Calculated properties

Task: estimate the MACE-MPA-0 (machine-learned potential) result for a neutral missing As atom (VAs) (6-fold site) in tungsten diarsenide [C2/m] (arsenic-rich, 36 atoms/cell).
Answer: formation energy 1.6 eV